GaAlAs2 [Pmn21] was studied in GFN1-xTB (tight binding), where its volume equals 23 A^3/atom.